Simulation summary

We ran derived from displacements and Berry phases for the dielectric response (r2SCAN+U) on CoSnTa2O8 (space group #71) and found that its lowest polar vibration is 68 cm⁻¹. When Zr11VO24 (space group #1) is calculated with derived from displacements and Berry phases for the dielectric response (r2SCAN+U), the lowest polar vibration is 160 cm⁻¹. We ran derived from displacements and Berry phases for the dielectric response (r2SCAN+U+rVV10) on Cu2AlO3 (space group #59) and found that its lowest polar vibration is 120 cm⁻¹. We ran derived from displacements and Berry phases for the dielectric response (r2SCAN+U) on Na14Cu7Ti5Sn2O28 (space group P2/m) and found that its lowest polar vibration is 58 cm⁻¹. We ran derived from displacements and Berry phases for the dielectric response (r2SCAN+U) on CrTaO4 (space group #65) and found that its lowest polar vibration is 70 cm⁻¹. When Cu(BF4)F (space group P21/c) is calculated with derived from displacements and Berry phases for the dielectric response (r2SCAN), the lowest polar vibration is 113 cm⁻¹.